[r2SCAN] Tb4Sc3Se7 [R-3m]: enthalpy of formation = -1.93 eV atom⁻¹
[a fit to the RPA's screening (on r2SCAN's bands)] Al2Sc5LuLa8O24 [No. 2]: range-separation parameter μ = 1.43 Å⁻¹
[r2SCAN+U] FeMnCs6O6 [No. 4]: enthalpy of formation = -1.61 eV atom⁻¹
[r2SCAN] PtSnO4 [I4/m]: density = 4.76 g/cm3, signed distance to the hull of all other phases (positive above) = 81 meV/atom, cohesive energy (E_coh) = 4.55 eV atom⁻¹
[MPB, on r2SCAN with the gap of HSE06] SnTiO3 [No. 79]: minimum center-to-center spacing of two waveguides at a wavelength of 633 nm = 777 nm
[r2SCAN] Pd3S8 [No. 148]: atomic volume = 18.3 Å³/atom
[Boltzmann equation in PET-OMat, on a structure that the potential relaxed and DFT didn't, with K's mass set to 10] KVO2 [R-3m], temperature: 300, mass of: K, mass: 10.0: coherence fraction κ_C/κ_L at 300 K (MLIP, BTE, one element's mass changed) = 7.74 %, proportion of heat-carrying phonon scattering due to 4-phonon interactions at 300 K (Peierls-Boltzmann equation, machine-learning force field, one element assigned a different mass) = 6.8 %, mean free path above which phonons carry half of the heat at 300 K (Boltzmann transport equation, machine-learned potential, altered mass for one element) = 5.2 nm, lattice thermal conductivity along the a axis at 300 K from the Boltzmann transport equation using a machine learning interatomic potential, with the mass of one element altered = 7.03 W/m·K, lattice thermal conductivity along the b axis at 300 K from the Boltzmann transport equation using a machine-learning potential with the atomic mass of one element changed = 7.03 W/m·K, c-axis lattice thermal conductivity κ_l at T = 300 K from Boltzmann transport with a machine-learning force field (MLFF) and a modified mass for one atomic species = 4.07 W/m·K
[r2SCAN] Sn2Na2S3 [No. 199]: calculated minimum direct energy gap = 1.39 eV